Q: What does r2SCAN give for Cu₄Ge₂Se₃S₃ [Pmm2, #25] (2 + 2 superlattice)?
A: The ρ is 5.097 g/cm3, the mean nearest-neighbour distance is 2.308 Å, the cell length a is 3.872 Å, the cell length b is 11.40 Å, the unit cell dimension c is 10.82 Å and the mean interatomic distance between selenium and its 4 nearest neighbouring atoms is 2.407 Å.

Q: What does r2SCAN give for CdPbAsP [I212121] (1 + 1 superlattice)?
A: The ρ is 6.200 g/cm3, the mean nearest-neighbour distance is 2.615 Å, the cell length a is 6.072 Å, the cell length b is 6.148 Å, the unit cell dimension c is 12.21 Å and the mean interatomic distance between phosphorus and its 4 nearest neighbouring atoms is 2.610 Å.